With DFT-r2SCAN, we obtain for Ca2NCl [R-3m] a density of 2.842 g/cm3, an average nearest-neighbor distance ⟨d$_{NN}$⟩ of 2.563 Å, a unit-cell edge length a of 3.647 Å, a c-axis lattice parameter of 19.72 Å and a ⟨d$_{NN}$⟩ (Ca site, 3-fold coordination) of 2.435 Å. Experiment gives it a = 3.666, c = 19.711 Å.

With DFT-r2SCAN, we obtain for rhombohedral H5 Na1 Rb4 [No. 166] a density of 2.542 g/cm3, an average nearest-neighbor distance ⟨d$_{NN}$⟩ of 2.867 Å, a unit-cell edge length a of 4.064 Å, a c-axis lattice parameter of 50.68 Å and a ⟨d$_{NN}$⟩ (Na site, 6-fold coordination) of 2.686 Å.

Calculations on BaPdAlSi2 [I4mm] with DFT-r2SCAN yield a density of 5.215 g/cm3, an average nearest-neighbor distance ⟨d$_{NN}$⟩ of 2.691 Å, a unit-cell edge length a of 4.466 Å, a c-axis lattice parameter of 10.44 Å and a ⟨d$_{NN}$⟩ (Al site, 5-fold coordination) of 2.669 Å.

With DFT-r2SCAN, we obtain for Pb3Sn2CdTe6 [C2/m] a density of 7.316 g/cm3, an average nearest-neighbor distance ⟨d$_{NN}$⟩ of 3.147 Å, a unit-cell edge length a of 19.75 Å, a lattice parameter b of 4.533 Å, a c-axis lattice parameter of 9.070 Å and an angle β between the conventional lattice vectors a and c of 103.7 deg.

With DFT-r2SCAN, we obtain for tetragonal Ge1 Zr2 [No. 140] a density of 7.047 g/cm3, an average nearest-neighbor distance ⟨d$_{NN}$⟩ of 2.807 Å, a unit-cell edge length a of 6.668 Å, a c-axis lattice parameter of 5.408 Å and a ⟨d$_{NN}$⟩ (Zr site, 15-fold coordination) of 3.249 Å.

Calculations on monoclinic C4 Nb1 Ta1 V2 [No. 10] with DFT-r2SCAN yield a density of 8.714 g/cm3, an average nearest-neighbor distance ⟨d$_{NN}$⟩ of 2.141 Å, a unit-cell edge length a of 5.259 Å, a lattice parameter b of 3.069 Å, a c-axis lattice parameter of 5.314 Å and an angle β between the conventional lattice vectors a and c of 109.7 deg.

Calculations on Rh2PdAuNi4Ge4 [I4mm] with DFT-r2SCAN yield a density of 10.65 g/cm3, an average nearest-neighbor distance ⟨d$_{NN}$⟩ of 2.386 Å, a unit-cell edge length a of 5.091 Å, a c-axis lattice parameter of 12.44 Å, a mean separation ⟨d⟩ between palladium and its 13 closest neighbors of 2.832 Å and a mean separation ⟨d⟩ between gold and its 13 closest neighbors of 2.837 Å.

Calculations on trigonal Hg4 Se5 Te1 Zn2 [No. 156] with DFT-r2SCAN yield a density of 7.152 g/cm3, an average nearest-neighbor distance ⟨d$_{NN}$⟩ of 2.594 Å, a unit-cell edge length a of 4.277 Å, a c-axis lattice parameter of 21.33 Å and a ⟨d$_{NN}$⟩ (Zn site, 4-fold coordination) of 2.559 Å.

With DFT-r2SCAN, we obtain for cubic Ca1 F8 Pb3 [No. 221] a density of 6.907 g/cm3, an average nearest-neighbor distance ⟨d$_{NN}$⟩ of 2.448 Å, a unit-cell edge length a of 5.805 Å, a mean separation ⟨d⟩ between calcium and its 8 closest neighbors of 2.415 Å and a mean separation ⟨d⟩ between lead and its 8 closest neighbors of 2.548 Å.

Calculations on cubic Al4 Lu1 Y3 [No. 229] with DFT-r2SCAN yield a density of 4.982 g/cm3, an average nearest-neighbor distance ⟨d$_{NN}$⟩ of 3.098 Å, a unit-cell edge length a of 7.155 Å, a mean separation ⟨d⟩ between yttrium and its 8 closest neighbors of 3.098 Å and a mean separation ⟨d⟩ between lutetium and its 8 closest neighbors of 3.098 Å.

Calculations on InScN2 [I-42d] with DFT-r2SCAN yield a density of 5.171 g/cm3, an average nearest-neighbor distance ⟨d$_{NN}$⟩ of 2.122 Å, a unit-cell edge length a of 4.928 Å, a c-axis lattice parameter of 9.934 Å and a ⟨d$_{NN}$⟩ (Sc site, 4-fold coordination) of 2.105 Å.

With r²SCAN+rVV10, we obtain for trigonal H6 In2 Zr1 [No. 164] a density of 5.778 g/cm3, an average nearest-neighbor distance ⟨d$_{NN}$⟩ of 2.057 Å, a unit-cell edge length a of 5.643 Å, a c-axis lattice parameter of 3.407 Å and an average first-shell bond length around the H site of 2.053 Å.

With DFT-r2SCAN, we obtain for Ag2CaPbCl6 [R3] a density of 4.174 g/cm3, an average nearest-neighbor distance ⟨d$_{NN}$⟩ of 2.711 Å, a unit-cell edge length a of 7.008 Å, a c-axis lattice parameter of 18.96 Å and a mean separation ⟨d⟩ between silver and its 6 closest neighbors of 2.785 Å.

With DFT-r2SCAN, we obtain for hexagonal In1 N2 V4 Zn1 [No. 187] a density of 6.980 g/cm3, an average nearest-neighbor distance ⟨d$_{NN}$⟩ of 2.195 Å, a unit-cell edge length a of 2.934 Å, a c-axis lattice parameter of 13.15 Å and a ⟨d$_{NN}$⟩ (V site, 3-fold coordination) of 1.992 Å.

Calculations on Na4Hg4TeSe3 [Cm] with DFT-r2SCAN yield a density of 5.832 g/cm3, an average nearest-neighbor distance ⟨d$_{NN}$⟩ of 2.660 Å, a unit-cell edge length a of 18.70 Å, a lattice parameter b of 5.468 Å, a c-axis lattice parameter of 7.510 Å and an angle β between the conventional lattice vectors a and c of 111.0 deg.

With DFT-r2SCAN, we obtain for monoclinic Se3 Sn1 Te1 Zn2 [No. 8] a density of 5.338 g/cm3, an average nearest-neighbor distance ⟨d$_{NN}$⟩ of 2.513 Å, a unit-cell edge length a of 8.120 Å, a lattice parameter b of 8.276 Å, a c-axis lattice parameter of 5.687 Å and an angle β between the conventional lattice vectors a and c of 91.65 deg.

Calculations on CdMoN2 [P63mc] with DFT-PBEsol yield a density of 8.361 g/cm3, an average nearest-neighbor distance ⟨d$_{NN}$⟩ of 2.093 Å, a unit-cell edge length a of 2.944 Å, a c-axis lattice parameter of 12.51 Å and a ⟨d$_{NN}$⟩ (Cd site, 4-fold coordination) of 2.338 Å.

With DFT-r2SCAN, we obtain for cubic Co1 Ga1 Mn2 [No. 216] ((001) biaxial strain, ε = +3.6%) a density of 7.613 g/cm3, an average nearest-neighbor distance ⟨d$_{NN}$⟩ of 2.571 Å, a shortest Ga nearest-neighbour distance of 2.571 Å, a maximum first-shell bond length around gallium of 2.571 Å and a (001) out-of-plane strain of -5.273 %.

With DFT-PBEsol, we obtain for cubic Al1 Mo6 Pt1 [No. 200] a density of 10.96 g/cm3, an average nearest-neighbor distance ⟨d$_{NN}$⟩ of 2.515 Å, a unit-cell edge length a of 4.944 Å and a ⟨d$_{NN}$⟩ (Al site, 12-fold coordination) of 2.755 Å.

Calculations on K2ThBr6 [P-31m] with r²SCAN+D3(BJ) yield a density of 3.660 g/cm3, an average nearest-neighbor distance ⟨d$_{NN}$⟩ of 2.945 Å, a unit-cell edge length a of 8.045 Å, a c-axis lattice parameter of 6.391 Å and a mean separation ⟨d⟩ between bromine and its 3 closest neighbors of 3.131 Å.

With DFT-r2SCAN, we obtain for tetragonal Al6 Rh1 Ti1 [No. 123] a density of 4.351 g/cm3, an average nearest-neighbor distance ⟨d$_{NN}$⟩ of 2.719 Å, a unit-cell edge length a of 3.894 Å, a c-axis lattice parameter of 7.871 Å and a ⟨d$_{NN}$⟩ (Rh site, 12-fold coordination) of 2.723 Å.

Calculations on cubic Ba2 O6 S1 Sr1 [No. 225] with DFT-r2SCAN yield a density of 5.943 g/cm3, an average nearest-neighbor distance ⟨d$_{NN}$⟩ of 2.009 Å, a unit-cell edge length a of 8.183 Å and a ⟨d$_{NN}$⟩ (S site, 6-fold coordination) of 1.695 Å.

With DFT-r2SCAN, we obtain for FeB2 [R-3m] a density of 5.754 g/cm3, an average nearest-neighbor distance ⟨d$_{NN}$⟩ of 1.866 Å, a unit-cell edge length a of 2.987 Å, a c-axis lattice parameter of 17.35 Å and a ⟨d$_{NN}$⟩ (Fe site, 10-fold coordination) of 2.124 Å.

Calculations on triclinic Al2 Au2 S1 Se3 [No. 1] with DFT-r2SCAN yield a density of 6.968 g/cm3, an average nearest-neighbor distance ⟨d$_{NN}$⟩ of 2.405 Å, a unit-cell edge length a of 3.724 Å, a lattice parameter b of 6.391 Å, a c-axis lattice parameter of 7.697 Å and a mean separation ⟨d⟩ between sulfur and its 4 closest neighbors of 2.426 Å.